Simulation summary

| Crystal | Space group | System | Functional | Remark | Result | experiment |
|---|---|---|---|---|---|---|
| Ga₂Al₂PSbAs₂ | Fmm2 | - | r2SCAN meta-GGA | - | ΔH_f -0.47 eV/atom | - |
| VPd₃ | Pm-3m | +2.25% uniaxial strain along [111] | HISS | not the ground state; doubtful | lowest ω_opt(Γ) (< 0 if imaginary) 122.3 cm^-1 | - |
| RuCuAl₄ | R-3m | - | r2SCAN+rVV10 | - | DOS within ~0.2 eV of E_F 0.353 states/eV per atom | - |
| Ga2Al2PAs3 | Pmm2 | - | HISS | - | calculated band gap E_g 2.24 eV | - |
| Cd₂Mg₂SSe₃ | Amm2 | - | DFT-LDA | doubtful: it includes the strain energy of another functional's geometry | ΔH_f -0.92 eV/atom | - |
| MgZn₄Se₂Te₃ | R3m | - | DFT (PBEsol) | - | calculated band gap E_g 0.74 eV | - |
| HfZr₃CN₃ | Pmm2 | - | DFT (PBEsol) | - | ΔH_f -1.71 eV/atom | - |
| RbH2I | Pmmn | - | r2SCAN+D3(BJ) | - | theoretical density 3.269 g/cm3; average nearest-neighbor distance ⟨d_NN⟩ 1.915 Å; lattice constant a 5.094 Å; unit-cell edge length b 5.414 Å; average distance from the Rb site to its 6 nearest neighbors 3.174 Å | - |
| InGaSbAs | Cc | - | PET-MAD-S 1.6 (machine-learned potential) | - | mean atomic volume 28.5 Å³/atom | - |
| 1T-PtSe₂ | - | +1.5% uniaxial strain along [11-20] | HSE12s+SOC | - | calculated band gap E_g 0.00 eV | PtSe2 (1T, P-3m1): band gap = 0.62 eV (film, bilayer, scanning tunneling spectroscopy) |
| ordered Sn₀.₅Si₀.₅O₂ | Cmmm | - | PET-OMat-S (machine-learned potential) | - | average lattice thermal conductivity at 300 K 23.83 W m⁻¹ K⁻¹; directionally averaged lattice thermal conductivity at 300 K without isotope scattering 24.66 W m⁻¹ K⁻¹ | - |
| WMo3 | Cmmm | - | rev-vdW-DF2 | - | mean atomic volume 15.7 Å³/atom | - |
| rhombohedral Bi₂Te₃ | R-3m | +3% uniaxial strain along [11-20], other dimensions held | rVV10 | - | strain energy per atom 6.453 meV per atom; uniaxial stress σ (positive in tension) 1.849 GPa | - |
| Gd3ScO | Pm-3m | -2.4% biaxial strain in the (001) plane | MACE-MPA-0 (machine-learned potential) | not the ground state | strain energy per atom 10.79 meV per atom; mean in-plane stress σ_∥ (positive = tensile) -3.203 GPa | - |
| Zr₂SiGeO₈ | I-4m2 | - | r2SCAN meta-GGA | - | average lattice thermal conductivity at 300 K 13.38 W m⁻¹ K⁻¹; 300 K lattice thermal conductivity (LTC) transverse to the c axis 13.31 W m⁻¹ K⁻¹; c-axis component of the lattice thermal conductivity tensor at 300 K 13.52 W m⁻¹ K⁻¹; directionally averaged lattice thermal conductivity at 300 K without isotope scattering 13.59 W m⁻¹ K⁻¹ | - |
| VRhZn | P4/nmm | -1% biaxial strain in the (001) plane | optB88-vdW | - | mean atomic volume 13.7 Å³/atom | - |
| VB3 | R-3m | - | BLYP | - | DOS within ~0.2 eV of E_F 0.479 states/eV per atom | - |
| SrMoF₆ | P312 | +1.6% biaxial strain in the (11-20) plane | HSE06 hybrid DFT | doubtful: the cells may differ in a second way, such as a distortion that only some of them made, so their differences needn't come from the stated change; without LO-TO splitting | highest phonon wavenumber at q = 0 (without LO–TO splitting) 620 cm^-1 | - |
| BaZrAg | P4/nmm | - | DFT (PBEsol) | - | direction-averaged Drude plasma frequency 2.566 eV; in-plane Drude plasma frequency 2.961 eV; directionally averaged resistivity–mean free path product 19.45 10⁻¹⁶ Ω m²; ab-plane ρ × λ 15.38 10⁻¹⁶ Ω m²; bulk resistivity × MFP, c direction 41.43 10⁻¹⁶ Ω m² | - |
| ScNbCo₄ | F-43m | +1% biaxial strain in the (110) plane | r2SCAN meta-GGA | - | DOS within ~0.2 eV of E_F 1.260 states/eV per atom; strain energy per atom 3.007 meV per atom; mean in-plane stress σ_∥ (positive = tensile) 3.677 GPa | - |
| Au3C | R-3m | - | DFT (PBEsol) | - | DOS within ~0.4 eV of E_F 0.436 states/eV per atom; arithmetic mean of the Voigt and Reuss shear moduli 20.51 GPa; Young's modulus E in the Hill approximation 58.49 GPa; Γ-point frequency of the computational cell's topmost phonon branch 586.9 cm^-1; Hill-averaged Poisson ratio 0.426 | - |
| Ir₃PtSn₈ | Pm-3m | - | DFT-LDA | doubtful | DOS within ~0.4 eV of E_F 0.367 states/eV per atom | - |
| CsH₂I | Pmmn | - | PBEsol+D3 | doubtful | hole conductivity effective mass (directional harmonic mean) 1.476 m0 | - |
| Rb₂InBiI₆ | R3 | - | r2SCAN meta-GGA | - | electron effective mass 0.27 m0 | - |